DFT results

formula & symmetry & system & method & remark & result \\
\hline
amorphous HfO₂ with 6.7 OH/nm² & - & reaction [C4H9O3P]H* + Hf(NEtMe)4 → [C4H9O3P]Hf(NEtMe)3* + HNEtMe (Hf(NEtMe)4 = tetrakis(ethylmethylamido)hafnium) at a full inhibitor layer of butylphosphonic acid (bound by BuPO3H2 + OH* → PC4H10O3* + H2O; 3.3 per nm²), less one molecule per cell,, cell footprint 1.19 nm² & ωB97M-V//r²SCAN+rVV10 & not checked against measurements; one patch of a glass that a learned potential made; other bonds change too & adsorbed-product state energy with respect to the isolated reactants -1.39 eV \\
ordered Hf₀.₅Zr₀.₅O₂ & Pc & nitrogen interstitial (Nᵢ), polar orthorhombic phase, Hf and Zr in alternate (001) planes, charge 0, spin 1/2, about C1 symmetry, nucleus: Zr with 7 O at 2.02 to 2.25 Å and 1 N at 2.89 Å, 2.89 Å from the atom with the most spin & r²SCAN on HSE06 geometries & - & quadrupolar coupling constant of ⁹¹Zr -26.3 MHz; ∫(ρ↑ − ρ↓) dV over the atom's Voronoi cell 0.009 electrons \\
Al-substituted polar orthorhombic ZrO₂ with Al on 6.25% of cation sites and 1.56% of the O sites vacant to compensate it & - & (111)-oriented film at -1% biaxial strain, single Zr₃₀Al₂O₆₃ special quasirandom structure & r2SCAN & not checked against measurements; the polar phase is strongly distorted & lattice constant a 5.265 Å; unit-cell parameter b 5.045 Å; lattice parameter c 5.063 Å \\
amorphous Al₂O₃ with 7.2 OH/nm² & - & reaction O-H* + Ru(EtCp)2 → O-Ru(EtCp)* + EtCpH (Ru(EtCp)2 = bis(ethylcyclopentadienyl)ruthenium) at a full inhibitor layer of butylphosphonic acid (bound by BuPO3H2 + OH* → PC4H10O3* + H2O; 5.4 per nm²), 1.11 nm² supercell, gas pressure 10 Pa & transition-state theory on rev-vdW-DF2//r²SCAN+rVV10 & not checked against measurements; from a constrained structure, not a true saddle; one patch of a glass that a learned potential made; the reference layer relaxed to a lower form; the slab has a lower form; with estimated vibrations & log10 of the rate constant from the adsorbed state in s⁻¹ at 250 °C -110.5 \\